{"formula": "amorphous form of InGaZnO4", "case": "O atom (bonded to 2 In and 1 Zn; 2.92 Å from the defect) at an O vacancy holding one H (charge +1; as H on metal; the missing O was bonded to 1 Ga and 3 Zn; nearest metals Zn at 1.8 Å, Zn at 1.9 Å, Zn at 2.6 Å, Ga at 3.0 Å and In at 3.4 Å)", "xc": "r²SCAN", "remark": "not checked against measurements; a learned potential made the glass; without the cell's charged background, about 0.2 eV higher per unit of positive charge; with the core hole its sign may differ", "O 1s XPS binding energy shift (initial-state approximation) referenced to the mean of all O sites in the defect-free film [eV]": -0.35, "change in the atom's initial-state O 1s binding energy on introducing the defect [eV]": -0.01}
{"formula": "amorphous multicomponent oxide with In, Ga and Zn cations in a mole ratio of 2:1:1", "case": "O atom (bonded to 2 In, 1 Ga and 1 Zn; to 1 In, 1 Ga and 1 Zn without the defect; 2.95 Å from the defect) at an O vacancy holding one H (charge -1; as H on metal; the missing O was bonded to 1 In, 1 Ga and 2 Zn; nearest metals In at 1.8 Å, Zn at 2.0 Å, Zn at 2.3 Å, Ga at 2.7 Å and Ga at 3.5 Å)", "xc": "r²SCAN", "remark": "not checked against measurements; a learned potential made the glass; it may ionize in a larger cell; metals trap two of the electrons, and in HSE06 such forms are almost never as stable as charge +1; without the cell's charged background, about 0.2 eV higher per unit of positive charge; with the core hole its sign may differ", "O 1s XPS binding energy shift (initial-state approximation) referenced to the mean of all O sites in the defect-free film [eV]": -0.03, "change in the atom's initial-state O 1s binding energy on introducing the defect [eV]": 0.10}